Simulation summary

## HfNb3S6 in P6322
r2SCAN results
plasma energy ħω_p: 1.03 eV
√⟨v_F²⟩: 1.52 ×10⁵ m/s
λ × ρ0: 79.9 ×10⁻¹⁶ Ω m²
plasma frequency along the direction where it is lowest: 0.85 eV
ωp,max: 1.32 eV
best-axis ρλ: 56.6 ×10⁻¹⁶ Ω m²

## Ru₄Sb₁₂Y in Im3̄
r2SCAN results
plasma energy ħω_p: 1.89 eV
√⟨v_F²⟩: 2.32 ×10⁵ m/s
λ × ρ0: 36.6 ×10⁻¹⁶ Ω m²

## Rh5Ge7 in I4mm
r2SCAN results
plasma energy ħω_p: 2.64 eV
√⟨v_F²⟩: 3.06 ×10⁵ m/s
λ × ρ0: 23.1 ×10⁻¹⁶ Ω m²
plasma frequency along the direction where it is lowest: 2.60 eV
ωp,max: 2.66 eV
best-axis ρλ: 22.6 ×10⁻¹⁶ Ω m²

## ordered Zn₄As₂.₅P₀.₅ in F4̄3m
r2SCAN results
plasma energy ħω_p: 3.03 eV
√⟨v_F²⟩: 4.32 ×10⁵ m/s
λ × ρ0: 25.2 ×10⁻¹⁶ Ω m²

## Ni2CrSe4 in P-1
r2SCAN results
plasma energy ħω_p: 1.77 eV
√⟨v_F²⟩: 2.38 ×10⁵ m/s
λ × ρ0: 40.3 ×10⁻¹⁶ Ω m²
plasma frequency along the direction where it is lowest: 1.28 eV
ωp,max: 2.03 eV
best-axis ρλ: 30.5 ×10⁻¹⁶ Ω m²

## B₂InIr₅Y₂ in P4/mbm
r2SCAN results
plasma energy ħω_p: 2.22 eV
√⟨v_F²⟩: 3.46 ×10⁵ m/s
λ × ρ0: 37.5 ×10⁻¹⁶ Ω m²
plasma frequency along the direction where it is lowest: 1.88 eV
ωp,max: 2.77 eV
best-axis ρλ: 22.6 ×10⁻¹⁶ Ω m²

## CuPt₆W in P4/mmm
r2SCAN results
plasma energy ħω_p: 3.60 eV
√⟨v_F²⟩: 3.69 ×10⁵ m/s
λ × ρ0: 16.0 ×10⁻¹⁶ Ω m²
plasma frequency along the direction where it is lowest: 3.37 eV
ωp,max: 3.71 eV
best-axis ρλ: 15.6 ×10⁻¹⁶ Ω m²

## NbCoAs in Pnma
r2SCAN results
plasma energy ħω_p: 2.28 eV
√⟨v_F²⟩: 2.69 ×10⁵ m/s
λ × ρ0: 27.4 ×10⁻¹⁶ Ω m²
plasma frequency along the direction where it is lowest: 2.21 eV
ωp,max: 2.36 eV
best-axis ρλ: 23.2 ×10⁻¹⁶ Ω m²

## V3GaC2 in P63/mmc
r2SCAN results
plasma energy ħω_p: 3.56 eV
√⟨v_F²⟩: 2.97 ×10⁵ m/s
λ × ρ0: 13.5 ×10⁻¹⁶ Ω m²
plasma frequency along the direction where it is lowest: 1.97 eV
ωp,max: 4.13 eV
best-axis ρλ: 10.4 ×10⁻¹⁶ Ω m²

## Cu₃FeS₄ in P4̄3m
r2SCAN results
plasma energy ħω_p: 1.56 eV
√⟨v_F²⟩: 2.20 ×10⁵ m/s
λ × ρ0: 50.9 ×10⁻¹⁶ Ω m²
charge-current spin polarization Pj: 100 %

## As₂C₃N₃Ti₈ in P3̄m1
r2SCAN results
plasma energy ħω_p: 2.67 eV
√⟨v_F²⟩: 2.85 ×10⁵ m/s
λ × ρ0: 21.1 ×10⁻¹⁶ Ω m²
plasma frequency along the direction where it is lowest: 2.61 eV
ωp,max: 2.70 eV
best-axis ρλ: 19.9 ×10⁻¹⁶ Ω m²

## CaPt₅Si₂ in Immm
r2SCAN results
plasma energy ħω_p: 4.25 eV
√⟨v_F²⟩: 6.18 ×10⁵ m/s
λ × ρ0: 17.6 ×10⁻¹⁶ Ω m²
plasma frequency along the direction where it is lowest: 3.31 eV
ωp,max: 5.68 eV
best-axis ρλ: 9.64 ×10⁻¹⁶ Ω m²